First-principles data

Compound; Symmetry; Functional; Density of electronic states g(E) within roughly 0.4 eV on either side of the Fermi level [states/eV per atom]
NiB; P21/m; LDA; 0.300